Simulation summary

Calculations on zinc-blende InP (space group F-43m) (carriers: electrons) with full matrix elements in PBEsol, on HSE06's bands yield an electron mobility from full matrix elements of 4900 cm²/(V s).